Computed values

Crystal & Symmetry & Case & Theory & Remark & Result \\
\hline
InGaZnO4 & P2/m & N on O's site next to a vacancy of O, with its cations ordered, on the O site with 2 Ga + 2 Zn neighbours at a mean 1.99 Å and the O site with 2 Ga + 2 Zn neighbours at a mean 1.99 Å, net spin 1 μB at charge +2 and 0 μB at charge +1, in a metastable form at charge +2 & HISS & the pair isn't bound at some charges & mass-weighted displacement ΔQ between the charge states (+2/+1) 3.13 amu^½ Å; largest displacement of an atom between the charge states (+2/+1) 0.21 Å \\
amorphous SiO$_{2}$ with 4.1 OH per 100 Å² of surface & - & tetrakis(dimethylamido)molybdenum adsorbed on a full inhibitor layer of acetic acid (bound by AcOH + OH* → C2H3O2* + H2O; 3.4 per nm²), supercell area 1.45 nm², p$_{gas}$ = 10 Pa & transition-state theory on r2SCAN+rVV10 & not checked against measurements; one patch of a glass that a learned potential made; the slab has a lower form; with estimated vibrations & log10 of the equilibrium fractional coverage by the intact molecule, ignoring reactions (250 °C) -11.6 \\
amorphous In-Ga-Zn-O (In:Ga:Zn = 1:1:4) & - & Zn atom (bonded to 4 O; 3.59 Å from the defect) at interstitial H (charge +1; as a hydroxyl; nearest metals Zn at 2.5 Å, Zn at 2.5 Å, Zn at 2.6 Å, Zn at 2.7 Å and Ga at 3.2 Å) & r2SCAN & not checked against measurements; a learned potential made the glass; without the cell's charged background, about 0.2 eV higher per unit of positive charge; with the core hole its sign may differ & initial-state Zn 1s binding-energy shift (relative to its element's mean in the defect-free film) -0.13 eV; initial-state Zn 1s binding-energy shift (relative to the same atom without the defect) 0.06 eV \\
Si–Si hydrolysis of Si(SiH$_{3}$)$_{2}$(OH)-SiH$_{3}$ (silicon cluster model, aqueous, H$_{3}$PO$_{4}$-assisted) & - & direct reaction in 1 M etchant without forming an adduct, 3 extra explicit solvent waters & r2SCAN-D4/SMD//B3LYP-D4 & this method missed its lab check; a structure keeps a stray imaginary mode & Gibbs energy of the reactant complex relative to the separated reactants (25 °C) 9.8 kJ/mol \\
bare GaN(10-10) surface & - & neutral B atom on Ga's site, periodic surface cell, 1.32 nm² & RPBE//r2SCAN+rVV10 & r2SCAN+rVV10 missed its lab check & segregation energy from the sixth atomic layer to the top atomic layer (negative if favourable) -1.80 eV; segregation energy from the sixth atomic layer to the second atomic layer (negative if favourable) -0.59 eV; segregation energy from the sixth atomic layer to the third atomic layer (negative if favourable) -0.12 eV; segregation energy from the sixth atomic layer to the fourth atomic layer (negative if favourable) -0.08 eV \\
H2O adsorbed on GaN(0001), with OH on three in four of the top Ga atoms and H2O on the rest & - & coverage 0.95 per nm², intact & r2SCAN+rVV10 & the slab has an unscreened polarization field; the surface is metastable, as it has a lower form; a bond of the surface opens & shortest hydrogen bond (O-H···O, from the surface's H to the acceptor) 1.34 Å; largest change in O-H bond length on adsorption 0.037 Å \\
Ir_5 cluster adsorbed on Rh(111) & - & energetically best mounded or standing shape & PBEsol & - & shortest Ir-Ir distance within the cluster 2.50 Å; shortest distance to a surface Rh atom 2.49 Å; net Bader charge on the cluster -0.09 e; net Hirshfeld spin moment on the cluster 0.0 μB; adhesion energy against the free cluster frozen in this shape (positive if bound) 13.25 eV \\
amorphous HfO$_{2}$ with 6.7 OH per 100 Å² of surface & - & tetrakis(tert-butoxo)hafnium adsorbed on a full inhibitor layer of acetic acid (bound by AcOH + OH* → C2H3O2* + H2O; 6.7 per nm²), less one molecule per cell,, simulation cell cross-section 1.19 nm² & r2SCAN+rVV10 & crowded by its periodic images; one patch of a glass that a learned potential made & shortest distance from the molecule's Hf to an inhibitor's O 2.30 Å; height of the precursor's Hf above the undisturbed layer's top heavy atom 2.2 Å; net Bader charge of the adsorbed molecule -0.02 e \\
an extra Na atom in hydrogenated amorphous silicon carbonitride (SiCN:H) with 39% H & - & charge 0, mean over cells & HSE06 on r2SCAN geometries & not checked against measurements; the glass is a bond-switching model; charge or spin leaves the guest in some cells & barrier to migrate 10 Å from its lowest site 0.90 eV \\
Ru (0001), bare & - & reaction Ru(EtCp)2 → C14H17Ru* + H* (by C-H scission; Ru(EtCp)2 = bis(ethylcyclopentadienyl)ruthenium) at a full inhibitor layer of butylamine (bound by BuNH2 → C4H10N* + ½ H2; 2.5 per nm²), simulation cell cross-section 1.57 nm² & rev-vdW-DF2//r2SCAN+rVV10 & not checked against measurements; an unconfirmed saddle & transition-state energy (relative to the separated reactants) 0.43 eV; activation barrier (from the adsorbed state) 1.19 eV; shift of the transition-state energy by the inhibitor (inhibited less uninhibited surface, each at its best site) 2.27 eV \\
the gas-phase reaction CH3CH(CH3)CH2CH(CH3)CH3 → CH3CH(CH2)CH3 + CH3CHCH3 & - & - & a collision-limit estimate on PBE0-D3(BJ) with Lindemann falloff & not checked against measurements & log10 of an upper bound on the rate constant in s⁻¹ (300 °C, in 100 Pa of N2) -10.0 \\
unsupported (101) nanosheet comprising 8 cationic layers of orthorhombic Pca21-Hf$_{0.5}$Zr$_{0.5}$O$_{2}$ & - & c-axis polarization, alternating hafnium and zirconium planes, H$_{2}$O uptake of 3 per 37 Å² per side & r2SCAN+rVV10 & not checked against measurements; it may have no barrier to the lower form; only metastable & mean bond length of O bound to 3 cations (at the polarization's positive face) 2.09 Å; mean Bader charge of O bound to 3 cations (at the polarization's positive face) -1.32 e; mean bond length of OH bound to 1 cation (at the polarization's positive face) 2.12 Å; mean Bader charge of OH bound to 1 cation (at the polarization's positive face) -0.71 e; mean bond length of OH bound to 2 cations (at the polarization's positive face) 2.17 Å; mean Bader charge of OH bound to 2 cations (at the polarization's positive face) -0.70 e \\
NH$_{2}$/NH-terminated β-Si$_{3}$N$_{4}$(0001) (6.0 NH$_{2}$/nm², 6.0 NH/nm²) & - & etch step (*N)2HfF2 + H2O(g) → (*N)HfF2(OH) + *NH (H2O breaking the Hf-N back bond; once the site has reacted with 1 HF; Hf in place of the reacting Si atom; the site also has a dative bond to *NH; the site also has a dative bond to *NH2), supercell cross-section 1.50 nm² & r2SCAN+rVV10 & - & length of the new Hf-O bond in the product 1.93 Å; length of the new N-H bond in the product 1.02 Å \\
Al(CH$_{3}$CH(CH$_{2}$)CH$_{3}$)2(Cp)* → Al(CH$_{3}$CH(CH$_{2}$)CH$_{3}$)(Cp)* + CH$_{3}$CH(CH$_{2}$)CH$_{3}$* on the Al/Sc-terminated Al$_{3}$Sc(111) surface & - & - & harmonic transition-state theory on r2SCAN+rVV10//rev-vdW-DF2 & the same calculation in rev-vdW-DF2 missed its lab check on barriers & log10 of the forward rate constant in s⁻¹ (200 °C) 6.3; log10 of the forward rate constant in s⁻¹ (300 °C) 7.4; log10 of the forward rate constant in s⁻¹ (400 °C) 8.2; log10 of the backward rate constant in s⁻¹ (300 °C, per site at unit coverages) 5.1; log10 of the reaction probability per collision from the gas (300 °C) 0.0 \\
B82-Zr$_{2}$Al & - & crystal structure from r2SCAN & r2SCAN & - & product ρλ of resistivity and mean free path (constant mean free path, along a) 15.4 ×10⁻¹⁶ Ω m²; product ρλ of resistivity and mean free path (constant mean free path, along c) 9.29 ×10⁻¹⁶ Ω m²; product ρλ of resistivity and mean free path (constant mean free path, from the conductivity's mean over directions) 12.7 ×10⁻¹⁶ Ω m² \\
N_Al defect in the topmost plane of the Al-terminated (100) surface of NiAl & - & structural relaxation displaces nitrogen from the site & BEEF-vdW on rescaled rev-vdW-DF2 geometries & the same calculation in rev-vdW-DF2 missed its lab check on pure metals; the clean slab may be magnetic; metastable, as the impurity lies over 1 eV lower away from the site & substitution energy (N taken from gaseous NH3 minus 3/2 H2, Al returned to solid Al) 2.66 eV \\
indium gallium oxide (amorphous, 3 In per 1 Ga) & - & In atom (bonded to 5 O; 3.74 Å from the defect) at an O vacancy (charge 0; the missing O was bonded to 2 In and 1 Ga; nearest metals Ga at 1.6 Å, In at 2.2 Å, In at 2.6 Å, Ga at 3.0 Å and In at 3.6 Å) & r2SCAN & such values missed their lab check, which had only other elements; a learned potential made the glass; the sign means little, as η is near 1 & quadrupole coupling C_Q of ¹¹⁵In -333 MHz; field-gradient asymmetry η 0.99 \\
glassy Si$_{2}$N$_{2}$O & - & reaction Si-O + HCl → Si-Cl + H-O of one molecule with one Si-O bond, arithmetic mean across 3 typical bonds & r2SCAN on r2SCAN+rVV10 geometries & the same calculation in r2SCAN+rVV10 missed its lab check on reaction energies; a learned potential made the glass; many such bonds gave no path; at some sites the attacked bond doesn't fully break & reaction energy (from the free gas and the empty glass, negative if favourable) 1.79 eV \\
gas-phase dissociative electron attachment e⁻ + SiMe2(OH)2 → SiMe2(OH) + OH⁻ & - & - & CCSD(T)//ωB97X-D3(BJ) & not checked against measurements & thermochemical threshold energy at 0 K 4.00 eV \\
amorphous In-Ga-Zn-O (In:Ga:Zn = 3:1:1) & - & Zn atom (bonded to 4 O; 2.54 Å from the defect) at interstitial H (charge -1; as a hydroxyl; nearest metals Zn at 2.5 Å, Ga at 2.5 Å, Zn at 2.5 Å, In at 2.6 Å and In at 2.8 Å) & LAK on r2SCAN geometries & such values missed their lab check; a learned potential made the glass; it may ionize in a larger cell; metals trap two of the electrons, and in HSE06 such forms are almost never as stable as charge +1; includes a lasting rearrangement of the glass & quadrupole coupling C_Q of ⁶⁷Zn -23.0 MHz \\
SiHCH$_{3}$* on the Si-terminated RhSi(011) surface (MnP structure type, axes b < a < c) & - & - & optB88-vdW//rev-vdW-DF2 & the same calculation in rev-vdW-DF2 missed its lab check & formation energy (against CH4(g), SiH4(g) and H2(g)) -0.76 eV \\
N dangling bond with three Ga back bonds close to the interface of Si$_{3}$N$_{4}$ on (1-100) GaN & - & 1.0 Å into the GaN from interface 2, total charge 0, reaction: N• + H2 → N-H + H & HISS & one path at one site in one model; the start was held apart, and is no minimum; not checked against measurements & reaction energy (final less initial state) -1.14 eV \\
otherwise H-covered 4H-SiC(0001) & - & reaction C3H8(g) → CH(CH3)2* + H* (dissociative adsorption) at two neighbouring top atoms (bare Si and bare Si), periodic surface cell, 0.98 nm² & ωB97M-V//r2SCAN+rVV10 & r2SCAN+rVV10 missed its lab check on barriers; a higher saddle may lie on the way; a spin crossing wasn't calculated & activation barrier (from the adsorbed state) 0.63 eV; reverse barrier 3.26 eV; overall barrier (largest rise from any state to a later one) 0.63 eV \\
amorphous In-Ga oxide (In:Ga = 1:2) & - & Ga atom (bonded to 5 O; 3.78 Å from the defect) at an O vacancy holding two H (charge +2; as one H on metal and a hydroxyl; the missing O was bonded to 4 Ga; nearest metals Ga at 1.8 Å, Ga at 2.0 Å, Ga at 2.2 Å, Ga at 2.2 Å and Ga at 3.3 Å) & LAK on r2SCAN geometries & such values missed their lab check; a learned potential made the glass & quadrupole coupling C_Q of ⁷¹Ga -13.2 MHz \\